Simulation summary

[r²SCAN] YSi2, slab model of the (10-11) surface, ~8 Å thick (remark: doubtful): average DOS within approximately ±0.2 eV of the Fermi level = 0.305 states/eV per atom
[HSE] hexagonal BaFe2H6 (P6/mmm, no. 191): average DOS within approximately ±0.2 eV of the Fermi level = 0.113 states/eV per atom, DOS spin polarization near EF = -58.68 %, largest atomic spin magnetic moment = 2.604 μB
[vdW-DF-cx] tetragonal Ta6CrRu(100) (I4/mmm, no. 139), 4.5 Å thick film: average DOS within approximately ±0.2 eV of the Fermi level = 1.388 states/eV per atom
[r²SCAN] TaMo2C (P63/mmc): average DOS within approximately ±0.2 eV of the Fermi level = 0.691 states/eV per atom
[LDA] Ti3FeIr2 (P4/mmm), (101) surface, 14.0 Å film: average DOS within approximately ±0.2 eV of the Fermi level = 0.811 states/eV per atom
[r2SCAN+D3(BJ)-ATM+SOC] orthorhombic PtAuAg2 (Pmm2, no. 25): average DOS within approximately ±0.2 eV of the Fermi level = 0.348 states/eV per atom, Fermi-surface average of vF = 7.737 10⁵ m/s
[LDA] monoclinic Co2Pd3Ni4(001) (C2/m, no. 12), 11.0 Å thick film: average DOS within approximately ±0.2 eV of the Fermi level = 1.409 states/eV per atom, DOS spin polarization near EF = -75.75 %, largest atomic spin magnetic moment = 2.023 μB
[GGA-PBEsol] trigonal CuZnOS (P3m1, no. 156): average DOS within approximately ±0.2 eV of the Fermi level = 0.425 states/eV per atom, Fermi-surface average of vF = 3.556 10⁵ m/s
[r²SCAN] Ba5Mg (C2/m): average DOS within approximately ±0.2 eV of the Fermi level = 1.453 states/eV per atom
[r²SCAN] CaPtAl, slab model of the (10-10) surface, film thickness ~12 Å, plane indexed on the ordered lattice, Sr replacing the outermost Ca atoms (remark: doubtful): average DOS within approximately ±0.2 eV of the Fermi level = 0.496 states/eV per atom
[HSE] CaIrGaAl (R3m), (11-20) surface, 17.1 Å film: average DOS within approximately ±0.2 eV of the Fermi level = 0.413 states/eV per atom
[optB86b-vdW] tetragonal Mg3AuAg2(101) (P4/mmm, no. 123), 9.3 Å thick film: average DOS within approximately ±0.2 eV of the Fermi level = 0.362 states/eV per atom
[LDA] tetragonal Ti2Cr(101) (I4/mmm, no. 139), 14.5 Å thick film: average DOS within approximately ±0.2 eV of the Fermi level = 1.658 states/eV per atom
[TM] CaY2Pd (P4/mmm): average DOS within approximately ±0.2 eV of the Fermi level = 1.064 states/eV per atom
[GGA-PBEsol] orthorhombic VNiSi(010) (Pnma, no. 62), 5.3 Å thick film (remark: doubtful): average DOS within approximately ±0.2 eV of the Fermi level = 0.977 states/eV per atom, DOS spin polarization near EF = 17.27 %, largest atomic spin magnetic moment = 1.150 μB
[r2SCAN+rVV10] Sc2HfIn3 (P4/mmm), (110) surface, 8.9 Å film: average DOS within approximately ±0.2 eV of the Fermi level = 0.850 states/eV per atom